compound & system & method & remark & result \\
\hline
V_S near the interface of amorphous SiO2 deposited on monolayer MoS2 & depth 1.5 Å in the MoS2 monolayer from interface 1, 3 Mo neighbours & r2SCAN+rVV10 & one site in one model; a nearby site is lower; a lower state of another sort isn't counted; includes a wider rearrangement of the stack; not converged with the cell's size; a broken-symmetry spin state; the same calculation in HSE06 missed its lab check & U_eff = E(q+1) + E(q−1) − 2E(q) at q = -1 0.76 eV \\
an Al vacancy near the interface of Si3N4 on the polar faces of Al0.25Ga0.75N & 3.9 Å into the Al0.25Ga0.75N from interface 2, the N face, (000-1), of Al0.25Ga0.75N against Si3N4, at a site bonded to 4 N & HSE06 & one site in one model; a nearby site is lower; a lower state of another sort isn't counted; this method missed its lab check & U_eff = E(q+1) + E(q−1) − 2E(q) at q = -1 0.56 eV \\
missing O atom near the interface of noncrystalline SiO2 with the β-Ga2O3(-201) surface & 1.2 Å into the β-Ga2O3 from interface 2, at a site bonded to 3 Ga + 1 Si & HISS & one site in one model; not converged with the cell's size; the same calculation in HSE06 missed its lab check & U_eff = E(q+1) + E(q−1) − 2E(q) at q = +1 -0.96 eV \\
interstitial O2 molecule in a-InGaZnO of composition In:Ga:Zn = 2:1:2 & average over sites adjacent to voids & DD-PBE0 & a learned potential made the glass; not checked against measurements, and a related check on crystals missed & effective two-electron correlation energy (U_eff) 0.13 eV \\
oxygen vacancy near the a-ZrO2/a-Al2O3 interface & site in the amorphous Al2O3 film, 1.9 Å off interface 1, CN = 3 (Al) & HISS & one site in one model; includes a wider rearrangement of the stack; not converged with the cell's size; a lower structure may be missing; the same calculation in HSE06 missed its lab check & U_eff = E(q+1) + E(q−1) − 2E(q) at q = +1 -3.30 eV \\
interstitial H in the GeO2/Ge(001) interface region & d = 5.0 Å from interface 1 into a-GeO2, bonding: 1 O (q = +1), 1 O (q = -1) & r²SCAN & one site in one model; includes a wider rearrangement of the stack; the H stays a proton, with its electrons on the stack's own atoms; not converged with the cell's size; its depth differs with its charge; the same calculation in HSE06 missed its lab check & U_eff = E(q+1) + E(q−1) − 2E(q) at q = 0 0.06 eV \\
interstitial O near the interface of amorphous Al2O3 on bixbyite In2O3(001) & 0.4 Å into the amorphous Al2O3 from interface 2, bonded to 2 Al + 1 In at charge +2, bonded to 4 Al at charge -2 & HISS & one site in one model; the defect moves or rebonds away from this site; its depth differs with its charge; a lower state of another sort isn't counted; the same calculation in HSE06 missed its lab check & U_eff = E(q+1) + E(q−1) − 2E(q) at q = +1 0.72 eV \\
interstitial C near the interface of amorphous HfO2 on amorphous InGaZn4O7 & 4.3 Å into the amorphous HfO2 from interface 1, bonded to 3 O at charge +4, bonded to 1 Hf + 2 O at charge +2 & TASK & one site in one model; includes a wider rearrangement of the stack; not converged with the cell's size; the same calculation in HSE06 missed its lab check & U_eff = E(q+1) + E(q−1) − 2E(q) at q = +3 -2.15 eV \\
near-interfacial O vacancy in the am-Al2O3/ZnO(11-20) heterostructure & depth 5.6 Å in ZnO from interface 2, 4 Zn nearest neighbours & HSE06 & one site in one model; this method missed its lab check & U_eff = E(q+1) + E(q−1) − 2E(q) at q = +1 -0.54 eV \\
Ga_Al near the a-Al2O3/a-InGa3Zn2O8 interface & site in the amorphous Al2O3 film, 0.3 Å off interface 2, CN = 4 (O) & TASK & one site in one model; involves a charge at which the stack's own anions bond to each other; the same calculation in HSE06 missed its lab check & U_eff = E(q+1) + E(q−1) − 2E(q) at q = +1 -0.14 eV \\
Al vacancy near the interface of Al0.25Ga0.75N strained in-plane to the GaN(0001) lattice & GaN (000-1) N-face against Al0.25Ga0.75N, interface 2, 6.1 Å into Al0.25Ga0.75N, site bonded to 4 N & TASK & one site in one model; the defect moves or rebonds away from this site; a broken-symmetry spin state; the same calculation in HSE06 missed its lab check & U_eff = E(q+1) + E(q−1) − 2E(q) at q = +2 -0.91 eV; U_eff = E(q+1) + E(q−1) − 2E(q) at q = +1 0.30 eV \\
N_O near the a-Al2O3/a-InGaZnO4 interface & site in the amorphous Al2O3 film, 2.6 Å off interface 2, CN = 2 (Al) & TASK & one site in one model; its depth differs with its charge; the same calculation in HSE06 missed its lab check & U_eff = E(q+1) + E(q−1) − 2E(q) at q = 0 0.87 eV \\
O interstitial defect in the vicinity of the monoclinic ZrO2(001)/a-SiO2 interface & d = 4.1 Å from interface 1 into a-SiO2, bonding: 2 Si (q = 0), 2 Si (q = -2) & HSE06 & one site in one model; includes a wider rearrangement of the stack; the defect moves or rebonds away from this site; not converged with the cell's size; its depth differs with its charge; this method missed its lab check & U_eff = E(q+1) + E(q−1) − 2E(q) at q = -1 -1.55 eV \\
interstitial H near the interfaces of HfO2 over SiO2 on Si(110) & 1.2 Å into the Si from interface 1, the upper (110) face of Si against SiO2, bonded to 1 O at charge +1, bonded to 1 Si at charge -1 & TASK & one site in one model; its depth differs with its charge; the same calculation in HSE06 missed its lab check & U_eff = E(q+1) + E(q−1) − 2E(q) at q = 0 0.03 eV \\
O interstitial in amorphous InGaZnO4 (cooling rate 270 K/ps) & at a site where it rests at charge 0 as a peroxide ion, with O bonded to Ga at 1.84 Å, Zn at 2.01 Å, and O bonded to In at 2.13 Å & HSE06 & a learned potential made the glass; not checked against measurements, and a related check on crystals missed; a single hole may be bound too weakly; one site in one model; a lower form of another sort isn't counted & effective two-electron correlation energy (U_eff) -0.84 eV \\
nitrogen vacancy near the interface of (0001)-oriented Al0.25Ga0.75N with Al2O3 & 6.1 Å into Al0.25Ga0.75N from interface 2, N-polarity (000-1) face of Al0.25Ga0.75N touching Al2O3, 1 bonds to Al and 3 to Ga & TASK & one site in one model; the same calculation in HSE06 missed its lab check & U_eff = E(q+1) + E(q−1) − 2E(q) at q = +2 -0.31 eV; U_eff = E(q+1) + E(q−1) − 2E(q) at q = +1 2.88 eV; U_eff = E(q+1) + E(q−1) − 2E(q) at q = 0 0.23 eV \\
O interstitial near the amorphous HfO2/amorphous In3GaZn2O8 interface & charge-dependent bonding (0: 2 Hf + 1 O, -2: 3 Hf), 5.1 Å within a-HfO2 from interface 1 & TASK & one site in one model; includes a wider rearrangement of the stack; the same calculation in HSE06 missed its lab check & U_eff = E(q+1) + E(q−1) − 2E(q) at q = -1 0.05 eV \\
oxygen vacancy near the interface of (1-100)-oriented GaN with SiO2 & site in the amorphous SiO2 film, 4.5 Å off interface 1, CN = 2 (Si) & r²SCAN & one site in one model; not converged with the cell's size; the same calculation in HSE06 missed its lab check & U_eff = E(q+1) + E(q−1) − 2E(q) at q = +1 -0.94 eV \\
H interstitial near the amorphous HfO2/amorphous SiO2 interface & host a-SiO2, depth from interface 1: 3.4 Å, bonded neighbors: 1 O at q = +1, 1 Si at q = -1 & TASK & one site in one model; the same calculation in HSE06 missed its lab check & U_eff = E(q+1) + E(q−1) − 2E(q) at q = 0 -3.58 eV \\
Ga on As's site near the interface of Al2O3 on cation-terminated In0.5Ga0.5As(001) & 5.0 Å into the In0.5Ga0.5As from interface 1, the upper cation-terminated (001) face of In0.5Ga0.5As against Al2O3, at a site bonded to 2 Ga + 2 In & TASK & one site in one model; the same calculation in HSE06 missed its lab check & U_eff = E(q+1) + E(q−1) − 2E(q) at q = -1 0.41 eV \\
interstitial H near the interfaces of ZrO2 over SiO2 on Si(001) & 0.7 Å into amorphous SiO2 from interface 2 = first SiO2/ZrO2 boundary, +1 state bonded to 1 O, -1 state bonded to 2 Zr & HSE06 & one site in one model; the H stays a proton, with its electrons on the stack's own atoms; its depth differs with its charge; this method missed its lab check & U_eff = E(q+1) + E(q−1) − 2E(q) at q = 0 -1.58 eV \\
Si interstitial near the SiO2/Si3N4 interface & 1.8 Å into the amorphous SiO2 from interface 1, bonded to 1 N + 2 O + 1 Si at charge +2, bonded to 2 O + 2 Si at charge 0 & r²SCAN & one site in one model; includes a wider rearrangement of the stack; the defect moves or rebonds away from this site; not converged with the cell's size; the same calculation in HSE06 missed its lab check & U_eff = E(q+1) + E(q−1) − 2E(q) at q = +1 -0.54 eV \\
near-interface Si vacancy in Si4O5N2/Si(001) & depth 7.7 Å in Si (interface 1), site coordinated by 4 Si & HISS & one site in one model; a nearby site is lower; a lower state of another sort isn't counted; a broken-symmetry spin state; the same calculation in HSE06 missed its lab check & U_eff = E(q+1) + E(q−1) − 2E(q) at q = +1 0.27 eV; U_eff = E(q+1) + E(q−1) − 2E(q) at q = 0 0.90 eV \\
O vacancy close to the o-HfO2(100)/a-Al2O3 heterointerface & 1.0 Å from interface 2 in a-Al2O3, coordinated by 2 Al and 1 Hf & TASK & one site in one model; a lower structure may be missing; the same calculation in HSE06 missed its lab check & U_eff = E(q+1) + E(q−1) − 2E(q) at q = +1 0.38 eV \\
O interstitial near the amorphous SiO2/amorphous InGaZnO4 interface & a-InGaZnO4, 4.7 Å from interface 1, neighbours 1 Ga + 1 In + 1 O at q = +2, 2 Ga + 2 In at q = -2 & HSE06 & one site in one model; includes a wider rearrangement of the stack; the defect moves or rebonds away from this site; not converged with the cell's size; its depth differs with its charge; this method missed its lab check & U_eff = E(q+1) + E(q−1) − 2E(q) at q = 0 1.70 eV \\
a Si vacancy near the interface of SiO2 on 4H-SiC(11-20) & 3.8 Å into the 4H-SiC from interface 1, at a site bonded to 4 C & r²SCAN & one site in one model; the defect moves or rebonds away from this site; the same calculation in HSE06 missed its lab check & U_eff = E(q+1) + E(q−1) − 2E(q) at q = +1 0.85 eV; U_eff = E(q+1) + E(q−1) − 2E(q) at q = 0 -0.36 eV; U_eff = E(q+1) + E(q−1) − 2E(q) at q = -1 0.77 eV \\
vacant Ga site near the interface of pseudomorphic Al0.5Ga0.5N on GaN(0001) & 4.2 Å into the GaN from interface 2 (N-face (000-1) GaN against Al0.5Ga0.5N), site bonded to 4 N & TASK & one site in one model; the same calculation in HSE06 missed its lab check & U_eff = E(q+1) + E(q−1) − 2E(q) at q = -1 0.45 eV; U_eff = E(q+1) + E(q−1) − 2E(q) at q = -2 0.44 eV \\
interstitial H in the Si2N2O/Si(001) interface region & 2.7 Å into Si, measured from interface 1, 1 N bonds (q = +1), 1 Si bonds (q = -1) & r²SCAN & one site in one model; its depth differs with its charge; the same calculation in HSE06 missed its lab check & U_eff = E(q+1) + E(q−1) − 2E(q) at q = 0 -0.42 eV \\
an O vacancy near the interface of SiO2 on relaxed Si0.25Ge0.75(001) & 1.6 Å into the amorphous SiO2 from interface 2, at a site bonded to 2 Si & HSE06 & one site in one model; this method missed its lab check & U_eff = E(q+1) + E(q−1) − 2E(q) at q = +1 -2.33 eV \\
near-interfacial silicon vacancy in a SiO2/Si0.75Ge0.25 heterostructure ((110) orientation, Si0.75Ge0.25 strained in plane to match silicon) & Si0.75Ge0.25 side of interface 1, d = 8.7 Å, NN = 3 Ge + 1 Si & HISS & one site in one model; the same calculation in HSE06 missed its lab check & U_eff = E(q+1) + E(q−1) − 2E(q) at q = -1 0.40 eV; U_eff = E(q+1) + E(q−1) − 2E(q) at q = -2 0.25 eV \\
Ga vacancy near the interface of an Al2SiO5 layer on a GaN(0001) substrate & in GaN, 6.1 Å from interface 1 (GaN (0001), Ga face, against Al2SiO5), 4 N neighbours & TASK & one site in one model; the defect moves or rebonds away from this site; not converged with the cell's size; the same calculation in HSE06 missed its lab check & U_eff = E(q+1) + E(q−1) − 2E(q) at q = +3 0.97 eV \\
interstitial H near the interface of Al2O3 on In-terminated InP(001) & 0.7 Å into the amorphous Al2O3 from interface 2, the lower cation-terminated (001) face of InP against Al2O3, bonded to 1 O at charge +1, bonded to 1 In at charge -1 & TASK & one site in one model; includes a wider rearrangement of the stack; the H stays a proton, with its electrons on the stack's own atoms; its depth differs with its charge; the same calculation in HSE06 missed its lab check & U_eff = E(q+1) + E(q−1) − 2E(q) at q = 0 -1.57 eV \\